formula, case, functional, remark, result
pristine (-111) facet of m-HfO2, "surface Hf atom (bonded to 6 O, and to Cl of the adsorbate; 1.3 Å below the adsorbate-free surface's top heavy atom; one of 4 alike) beside reacted SiCl4 (split into Cl3Si (on Hf and O) and Cl (on Hf)), areal coverage of 0.76 per square nanometer", PBEsol ΔSCF on r²SCAN+rVV10 geometries, "its lab check passed, but had no case like this; other products may be lower; less sure for a transition metal in a compound", XPS chemical shift of Hf 4f7/2 from the substrate component 0.11 eV
bare TiN(100), "RuO4 adsorbed on a full inhibitor layer of pyridine (bound by pyridine → C5H4N* + ½ H2; 4.5 per nm²), less one molecule per cell,, 1.78 nm² cell", transition-state theory on rev-vdW-DF2//r²SCAN+rVV10, not checked against measurements; its electronic state is in doubt; with estimated vibrations, Arrhenius Ea for molecular desorption at 250 °C 4.58 eV; log10 of the rate coefficient for molecular desorption in s⁻¹ at 150 °C -36.8; log10 of the rate coefficient for molecular desorption in s⁻¹ at 250 °C -26.3; log10 of the rate coefficient for molecular desorption in s⁻¹ at 350 °C -19.2